We ran r2SCAN + spin-orbit coupling on BiC<sub>2</sub>LiO<sub>6</sub> (space group R-3, No. 148) and found that its valence spin splitting is 0.00 meV, its valence spin splitting coefficient α is 0.00 eV Å, its conduction spin splitting is 0.00 meV and its conduction spin splitting coefficient α is 0.00 eV Å.
We ran DFT (r2SCAN) on Ge<sub>2</sub>In<sub>3</sub>PtSr<sub>3</sub> (space group P-62m, No. 189) and found that its mean Bader basin volume (Sr) is 19.2 Å³, its mean Bader basin volume (Pt) is 29.7 Å³, its mean Bader basin volume (In) is 25.2 Å³ and its mean Bader basin volume (Ge) is 32.4 Å³.
When La5YAl6 (space group Immm) is calculated with DFT (r2SCAN), the shear modulus is 29.9 GPa, the Young's modulus is 75.6 GPa, the Poisson ratio is 0.26, the density is 4.86 g/cm³, the hydrostatic bulk modulus is 53.2 GPa and the universal anisotropy index is 3.0.
When AgCu2CoF8 (space group P1) is calculated with r2SCAN+U+rVV10, the nearest neighbours (Cu–F) is 1.87 Å, the nearest neighbours (Co–F) is 2.02 Å and the nearest neighbours (Ag–F) is 2.10 Å.